Computed values

TiNbO4 (space group No. 123) / MACE-MPA-0 (machine-learned potential) / formation energy -2.70 eV per atom